DFT results

monoclinic ordered Zr0.5Ti0.5Si (P21/m); r²SCAN (remark: doubtful: it includes the strain energy of another functional's geometry); E_form: -0.9 eV/atom
Al7InP6As2 (C2), Ge substituting for Al (site 4 of 4), 1 in 14; PBE; a: 23.09 Å; unit-cell parameter b: 5.641 Å; lattice parameter c: 5.635 Å; average of the 4 shortest interatomic distances from the doping site: 2.483 Å; atomic volume change ΔΩ/Ω0: 0.589 %
GaBAs2 (R3m), Al substituting for Ga, 1 in 7; rev-vdW-DF2 (remark: doubtful: the cell isn't fully relaxed); energy of substitution: -0.4 eV
L10 FeNi, neutral B interstitial, simulation box of 32 atoms; PBEsol; electronic DOS in a window of about ±0.4 eV centered on the Fermi energy: 0.825 states/eV per atom; spin polarization around the Fermi energy: -30.12 %; total magnetic moment per cell: 49.23 Bohr magnetons; highest spin magnetic moment among all atomic sites: 2.569 Bohr magnetons
monoclinic ordered Cd0.75Hg0.25S0.25Te0.25Se0.5 (Cm); revPBE (remark: doubtful: it includes the strain energy of another functional's geometry); enthalpy of mixing ΔH_mix from the R3m end members Cd3HgSTe3 and Cd3HgSSe3: 7.644 meV atom⁻¹
orthorhombic MgSrF4(010) surface (Cmc21), 22.1 Å thick film; PBE+D3(BJ); E_vac − E_CBM: 1.6 eV
Co3Se4 (C2/m); PBEsol; net spin moment: 0.0 Bohr magnetons per atom
monoclinic RbBSe3 (P21/c); MS2 (remark: doubtful: it includes the strain energy of another functional's geometry); E_form: -0.6 eV/atom
InAl2AsSb2 (P3m1), (11-20) surface, 6.6 Å film; r²SCAN (remark: doubtful: it includes the strain energy of another functional's geometry); specific surface energy: 0.6 J m-2
NaLiCl2 (P4/mmm); LDA; incompressibility: 36 GPa
B20 RhGe(001) surface, 9.7 Å thick film; MACE-MPA-0 (machine-learned potential); specific surface energy: 1.2 J m-2
rhombohedral CdPb3Te4 (R-3m); MACE-MPA-0 (machine-learned potential); G_VRH: 15.03 GPa; E_VRH: 40.09 GPa; single-crystal elastic constant C11: 56.97 GPa; single-crystal elastic constant C12: 32.89 GPa; single-crystal elastic constant C13: 30.24 GPa; single-crystal elastic constant C33: 60.10 GPa
Ge5Si (Imm2), (010) surface, 6.0 Å film, hydrogen-capped; PBE; E_vac − E_CBM: 3.5 eV
GaAl4P5 (I-4), Ge substituting for P (next to 4 Al), 1 in 15; PBEsol; energy of substitution: 2.4 eV
tetragonal Nb2Hf2C2PN (I4/mmm); PET-OMat-S (machine-learned potential); E_form: -0.8 eV/atom
hexagonal HfS2 (P63/mmc), two-dimensional structure, layer count 2; HSE06; E_vac − E_CBM: 5.9 eV
hexagonal ZrCl3 (P63/mcm), vanadium replacing Zr, 1 out of 6; PBE+D3(BJ); energy of substitution: 1.4 eV
trigonal CSi2 (P3m1), neutral C-on-Si antisite (next to 4 C), simulation box of 24 atoms; GFN1-xTB (tight binding); electronic DOS in a window of about ±0.4 eV centered on the Fermi energy: 0.175 states/eV per atom
orthorhombic W2TaTi(010) surface (Cmm2), 9.0 Å thick film; PBE; electronic DOS in a window of about ±0.2 eV centered on the Fermi energy: 1.205 states/eV per atom
monoclinic In4B2P3As3 (Cm); PBEsol; E_form: 0.0 eV/atom
cubic Pd3Co (Pm-3m), neutral Pd-on-Co antisite, simulation box of 32 atoms; PBE; electronic DOS in a window of about ±0.4 eV centered on the Fermi energy: 1.411 states/eV per atom; spin polarization around the Fermi energy: -58.50 %; highest spin magnetic moment among all atomic sites: 2.106 Bohr magnetons
monoclinic ordered TiSi0.875Ge0.125 (P2/m), neutral vacant Si site (site 1 of 5), 32-atom supercell, elemental reference states; PBEsol; formation enthalpy: 2.3 eV
ε-Lu2S3(0001) surface, 12.0 Å thick film; HSE06@PBE; E_vac − E_CBM: 4.6 eV
CaF2 (Fm-3m), (111) surface, 12.5 Å film; SevenNet-l3i5 (machine-learned potential); specific surface energy: 0.4 J m-2; vs experimental value: surface energy = 0.45 J/m² (single crystal, (111) face, low temperature, cleavage)
cubic AlCoFeV(110) surface (F-43m), 7.9 Å thick film; PBE+rVV10L; net spin moment: 0.0 Bohr magnetons per atom
trigonal ordered Hg0.5Zn0.5Se (P3m1), Cd replacing Zn (site 2 of 2), 1 out of 8; PET-MAD-S 1.6 (machine-learned potential); energy of substitution: 0.1 eV
monoclinic ordered MoSe0.5S1.5 (Cm), two-dimensional structure, layer count 2; PBE0@PBE (remark: doubtful); E_vac − E_CBM: 3.2 eV
tetragonal SnF2, In replacing Sn, 12.5% In doping; PBE0@PBE; theoretical HOMO-LUMO energy gap ΔEHL: 2.033 eV; total magnetic moment per cell: 1 Bohr magnetons; highest spin magnetic moment among all atomic sites: 0.296 Bohr magnetons
WO3 (P-421m), neutral O interstitial, 32-atom cell; HSE06@PBE; theoretical HOMO-LUMO energy gap ΔEHL: 2.397 eV; total magnetic moment per cell: 2 Bohr magnetons; highest spin magnetic moment among all atomic sites: 1.047 Bohr magnetons
trigonal Al3Ga3As3SbP2 (P31m), Si replacing Ga, 1 out of 9; r²SCAN (remark: doubtful); energy of substitution: 1.6 eV
Sc4In2AlGa3N10 (Cm); PBEsol; avg. distance from Al to its 6 NNs: 2.112 Å; avg. distance from Ga to its 6 NNs: 2.150 Å
In2PSb (R3m), (11-20) surface, 8.8 Å film; PBE+D3(BJ); IP: 4.8 eV